DFT results

| Compound | Symmetry | Case | Functional | Remark | Result |
|---|---|---|---|---|---|
| Cu6HfTaTe7I | R3m | - | r²SCAN+rVV10 | - | incompressibility 34 GPa |
| CoS | F-43m | temperature: 300 | HSE | without scattering by spins | largest principal value of the lattice thermal conductivity tensor at 300 K (HSE06, phonon BTE) 87.43 W m-1 K-1; average isotopically pure lattice thermal conductivity at 300 K (BTE, HSE06) 88.31 W m-1 K-1; κ_L along a at 300 K (HSE06, BTE) 87.43 W m-1 K-1; BTE-calculated LTC along the b axis at 300 K using HSE06 87.43 W m-1 K-1; HSE06 lattice thermal conductivity κ_lat in the c direction at 300 K from the phonon Boltzmann equation 87.43 W m-1 K-1 |
| GaSiAs | P212121 | - | r²SCANh | - | E_form 0.00 eV/atom |
| Al2AsBi3GaIn | Cm | gap: HSE06 | r²SCAN, with independent particles | - | thickness for OD 3 at 193 nm 53 nm; film RI at 193 nm 0.86; 193 nm k value of the film 2.14 |
| PbV4O12 | Pbcn | - | r²SCAN | - | E_form -2.15 eV/atom |
| B6Mg4O13 | I-43m | temperature: 300 | r²SCAN | - | relative weight of four-phonon processes in the scattering of heat-conducting phonons at 300 K (r2SCAN Boltzmann transport) 3.0 % |
| L12 Ni3Pt | Pm-3m | (221) surface | r²SCAN | - | surface energy σ 2.12 J/m² |
| InO12Rh4Y3 | Pm | gap: HSE06 | r²SCAN with the gap of HSE06, with independent particles | - | thickness for OD 3 at 193 nm 93 nm; film RI at 193 nm 2.34; 193 nm k value of the film 1.12 |
| O3W | P63/m | temperature: 300 | Boltzmann equation in r²SCAN+U | - | directionally averaged κ_L at 300 K (BTE, r2SCAN+U) 6.13 W m-1 K-1; mean relative phonon linewidth at 300 K (r2SCAN+U) 1.7 %; relative contribution of phonon coherences to the lattice thermal conductivity at 300 K (BTE, r2SCAN+U) 2.93 % |
| Fe4P4RbSr | P4/mmm | - | r²SCAN | - | density 4.51 g/cm^3; E_hull (compound itself excluded from the hull) 20 meV per atom; energy of cohesion 4.10 eV/atom; DOS at the Fermi level 0.64 per eV per atom |
| BeGeOs | P4/nmm | (001)-oriented surface | r²SCAN | - | vacuum work function 4.43 eV |
| CoFeP2 | Pmn21 | - | r²SCAN | - | ρλ 21.3 10⁻¹⁶ Ω m²; ρλ along the best axis 12.7 10⁻¹⁶ Ω m²; ρ × λ (worst-case axis) 39.7 10⁻¹⁶ Ω m²; current spin polarisation (positive for majority spin) 0.00 % |
| Fe3Pt | Pm-3n | (111) surface | r²SCAN | - | surface energy σ 2.32 J/m² |
| IrSb2Ta9 | P-3 | - | GGA-PBEsol | - | ρ(300 K) 291.8 micro-ohm cm |
| InSe2Tl | R3m | temperature: 300 | r²SCAN+rVV10 | - | r2SCAN Boltzmann-transport lattice thermal conductivity κ_l along the best-conducting direction at 300 K 1.24 W m-1 K-1; average LTC at 300 K excluding isotope scattering, from r2SCAN Boltzmann transport calculations 1.13 W m-1 K-1; relative weight of four-phonon processes in the scattering of heat-conducting phonons at 300 K (r2SCAN Boltzmann transport) 13.9 %; r2SCAN BTE mean free path Λ_50 at 50% thermal conductivity accumulation at 300 K 6.2 nm; κ_lat along the a axis at 300 K from the phonon Boltzmann equation in r2SCAN 1.24 W m-1 K-1; lattice thermal cond. κ_latt ∥ b (T = 300 K, r2SCAN, Boltzmann eq.) 1.24 W m-1 K-1 |
| BaHfN2 | P4/nmm | - | Boltzmann equation in the hybrid HSE06 | - | HSE06 BTE fraction of phonon thermal conductivity arising from intermode tunneling at 300 K 3.10 %; ratio of largest to smallest principal lattice thermal conductivity at 300 K from the phonon Boltzmann equation at the HSE06 level 1.87; smallest eigenvalue of the HSE06 κ_l tensor at 300 K 3.80 W m-1 K-1; average phonon linewidth-to-frequency ratio at 300 K from the Boltzmann transport equation with HSE06 1.75 %; average κ_L at 300 K (HSE06, BTE) 6.05 W m-1 K-1 |
| GaMnN2 | Pna21 | - | r²SCAN | - | density 5.51 g/cm^3; E_hull (compound itself excluded from the hull) 198 meV per atom; energy of cohesion 4.33 eV/atom |
| Ba2PbTiO6 | Fm-3m | (211) surface | r²SCAN | - | E_vac − E_VBM 5.33 eV |
| CuMgSi | P63/mmc | - | r²SCAN, from the Fermi surface | - | mean free-carrier plasma frequency ω_pl 7.47 eV |
| AsCdSb | I212121 | temperature: 300 | Boltzmann equation in r²SCAN+rVV10 | - | r2SCAN BTE lattice thermal conductivity at 300 K, averaged over x, y and z 2.58 W m-1 K-1; κ_lat along the lowest-conductivity axis (T = 300 K, BTE, r²SCAN) 1.82 W m-1 K-1; κ_L,max/κ_L,min at 300 K (r2SCAN, BTE) 1.89; mean relative spectral width of the phonon modes at 300 K from Boltzmann transport theory at the r²SCAN level 2.60 %; r2SCAN BTE coherent share of κ_lat at 300 K 3.00 % |
| CsZn2Bi2 | I4/mmm | (101) surface | r²SCAN | - | surface energy σ 0.34 J/m² |
| AlB2MoO6 | R-3 | - | HSE | - | calculated energy band gap 3.79 eV |
| CuGeLi2 | F-43m | - | r²SCAN | - | incompressibility 68 GPa |
| CuCdO2 | P4/mmm | - | r²SCAN+U | - | mean atomic volume 11.5 A^3/atom |